Calculated properties

We ran transition-state theory on RPBE//r²SCAN+rVV10 on the etch step CF4(g) → CF3 (on 1 O) + F (on 1 Sn) (CF4 breaking its C-F bond) on pristine rutile SnO2(110) (lateral cell size: 1.29 nm²) (remark: not checked against measurements; sensitive to the slab's thickness) and found that its log10 of the rate of crossing the barrier in s⁻¹ (from the gas at 1 Torr, per free site, 25 °C) is -34.8, its log10 of the rate of crossing the barrier in s⁻¹ (from the gas at 1 Torr, per free site, 250 °C) is -18.9 and its log10 of the rate of crossing the barrier in s⁻¹ (from the gas at 1 Torr, per free site, 600 °C) is -10.2.

When an O atom (bonded to 1 In and 2 Ga; 3.40 Å from the defect) at an O vacancy (charge 0; the missing O was bonded to 1 In, 2 Ga and 1 Zn; nearest metals In at 1.6 Å, Ga at 2.0 Å, Zn at 2.1 Å, Ga at 2.2 Å and Zn at 3.6 Å) in In-Ga-Zn oxide (amorphous, 1:3:2 metal atomic ratio) is calculated with DFT (r2SCAN) (remark: such values missed their lab check; a learned potential made the glass), the quadrupole coupling C_Q of ¹⁷O is 4.81 MHz and the field-gradient asymmetry η is 0.33.

We ran DFT (r2SCAN) on a Zn atom (with a share of the trapped electrons; neighbours O at 1.92 and 2.05 Å; nearest metal Zn at 2.41 Å; 1.84 Å from the defect) at an O vacancy holding one H (charge -1; as H on metal; the missing O was bonded to 4 Zn; nearest metals Zn at 1.6 Å, Zn at 1.8 Å, Zn at 1.8 Å, Zn at 2.5 Å and Zn at 3.4 Å) in amorphous Ga-Zn oxide (Ga:Zn = 1:5) (remark: such values missed their lab check; a learned potential made the glass; metals trap two of the electrons, and in HSE06 such forms are almost never as stable as charge +1) and found that its quadrupole coupling C_Q of ⁶⁷Zn is 39.6 MHz and its field-gradient asymmetry η is 0.61.

We ran r²SCAN+rVV10 on the etch step (*Ge)2GeBr2 + Br(g) → (*Ge)GeBr3 + *Ge• (Br• breaking the Ge-Ge back bond; once the site has reacted with 1 HBr) on Ge(100)-(2×1) passivated with one H per dimer atom (two per dimer) (in-plane supercell area: 1.28 nm2) (remark: its electronic state is in doubt; the radical is already chemically bound; without the halogen atom's spin-orbit coupling) and found that its zero-point correction to the adsorption energy before reaction is 0.01 eV.

We ran HSE06 on r²SCAN geometries on an O atom (bonded to 2 In and 2 Zn; 3.50 Å from the defect) at an O vacancy (charge +2; the missing O was bonded to 1 In and 3 Zn; nearest metals Zn at 1.9 Å, Zn at 2.3 Å, In at 2.3 Å, Zn at 2.6 Å and Zn at 2.9 Å) in In-Zn-O in the amorphous phase (In:Zn at. ratio 1:2) (remark: such values missed their lab check; a learned potential made the glass) and found that its quadrupole coupling C_Q of ¹⁷O is -1.63 MHz.

When the recoil ejection of InCl from the surface of reconstructed OH-terminated amorphous InGaZnO4 after addition of HCl at 0.9 per nm² (10.08 eV recoil of InCl as a whole along the outward surface normal, 5 In-O bonds to the surface, In 1.94 Å below the highest atom, 1.16 nm² cell, 0 K, single trajectory, departing fragment = kicked atoms plus any ligands still attached, minus any atoms that broke away) is calculated with r²SCAN molecular dynamics (remark: may be off, as the trajectory didn't conserve energy well; a learned potential made the glass), the greatest force pulling the departing fragment back is 3.61 eV/Å and the rise of the departing fragment at the greatest force is 0.67 Å.

We ran DFT (r2SCAN) on Sb substituting for Ta in amorphous TaC (mean of the per-site values) (remark: not checked against measurements; a learned potential made the glass; other atoms move most in some hops; sites were chosen for an easy hop of the host's atom) and found that its barrier to hop into a neighbouring Ta vacancy is 0.83 eV and its activation energy of the vacancy hop relative to Ta's own (barrier difference less binding) is -1.32 eV.

We ran optB88-vdW//rev-vdW-DF2 on CH2CHCHCH2(ads) → CH2CHCHCH(ads) + H(ads) on hexagonal MoSi2(10-11) (Si termination) (remark: not checked against measurements) and found that its reaction energy (each species adsorbed separately) is -0.14 eV.

When CH3CH2I adsorbed on Rh(111) precovered with 1.3 hfac per nm² (1.57 nm² cell, hfac: hexafluoroacetylacetonate) is calculated with rev-vdW-DF2 (remark: this method missed its lab check on clean surfaces; the clean surface's cell may differ in width), the change in adsorption energy from the clean surface (positive if weaker) is -0.27 eV.

When a Zn atom (bonded to 4 O; 2.57 Å from the defect) at interstitial H (charge +1; as a hydroxyl; nearest metals Ga at 2.4 Å, Zn at 2.4 Å, Zn at 2.6 Å, In at 2.6 Å and In at 2.7 Å) in In-Ga-Zn oxide (amorphous, 3:2:1 metal atomic ratio) is calculated with DFT (r2SCAN) (remark: such values missed their lab check; a learned potential made the glass), the quadrupole coupling C_Q of ⁶⁷Zn is 32.3 MHz and the field-gradient asymmetry η is 0.70.

When the breaking of the Ge-Si bond in a cluster model of SiGe, Ge(SiH3)(OH)F-SiH3, on reaction with HF in the aqueous phase (3 additional explicit H₂O, etchant at 1 mol L⁻¹, alternative pathway (associative) rather than the lowest found) is calculated with LC-ωPBE-D3(BJ)/SMD//B3LYP-D4 (remark: this method missed its lab check; ωB97M-V's barriers for Ge and SiGe are far above those from measured etch rates), the Gibbs energy barrier at 25 °C (largest rise from the reactants or any minimum reached first) is 174.9 kJ/mol.

When a carbon–gallium defect pair (C_{O}–Ga_{Si}) in α-quartz silica [P3_221, no. 154] (lowest-energy structure taken separately for each charge) is calculated with hybrid DFT (HSE06) (remark: the pair may not be bound; depends on the cell's size; energies and stresses disagree on it; not checked against measurements), the relaxation volume (charge -2, Fermi level at the valence band top) is -4.8 Å³ and the relaxation volume (charge -2, Fermi level at the conduction band bottom) is -38.5 Å³.

When Be on B's site next to C on N's site in h-BN [P63/mmc] (at the measured lattice, charge +1, spin 1/2, about Cs symmetry, nucleus: B with 3 N at 1.44 to 1.46 Å, 1.46 Å from the atom with the most spin, mean of 2 alike, the higher in isotropic coupling's size of 2 such) is calculated with hybrid DFT (HSE06) (remark: in a test radical the isotropic part was over 25% off the all-electron value), the isotropic ¹¹B hyperfine coupling a is -12.8 MHz and the axial ¹¹B hyperfine coupling b (A∥ = a + 2b) is 3.38 MHz.

We ran hybrid DFT (HSE06) on a germanium–vacancy defect pair (Ge_{Al}–V_{N}) in AlN (aluminum nitride) (M_tot = 0 μ_B at q = +2, M_tot = 1 μ_B at q = +1) and found that its mass-weighted displacement ΔQ between the charge states (+2/+1) is 2.67 amu^½ Å and its largest displacement of an atom between the charge states (+2/+1) is 0.35 Å.

When the etch step (*NH)2(*O)Si(OH) + HF(g) + H2O(g) → (*NH)2SiF(OH) + *OH + H2O(g) (HF breaking the Si-O back bond, with H2O as the proton's relay) on NH2/OH/NH-terminated a-Si2N2O (1.7, 3.4 and 3.4 groups/nm², respectively) (Si site with initial bond lengths Si-O 1.62, 1.66 Å and Si-N 1.70, 1.73 Å, breaking the 1.66 Å bond, 1.18 nm² cell) is calculated with r²SCAN+rVV10 (remark: one patch of a glass that a learned potential made; one site of one small amorphous model; the surface is metastable, as it has a lower form), the highest occupied level of the slab (before the step, relative to vacuum) is -5.58 eV, the lowest unoccupied level of the slab (before the step, relative to vacuum) is -1.15 eV, the change in the cell's outward dipole (at the transition state, from the surface before the step) is 0.09 e Å and the Hirshfeld charge of the reacting Si atom (at the transition state) is 0.51 e.

When the reaction H2* + Cl* → HCl* + H* on Si-terminated TaSi2(10-12) precovered with 9.2 Cl per nm² (1.53 nm² cell) is calculated with r²SCAN+rVV10//rev-vdW-DF2 (remark: the same calculation in rev-vdW-DF2 missed its lab check on clean surfaces' barriers; the layer has a lower arrangement that the search missed; the surface itself rearranges; may include a further rebuilding of the surface; the layer is metastable), the energy of the transition state less that on the clean surface, both relative to the gas is 1.46 eV.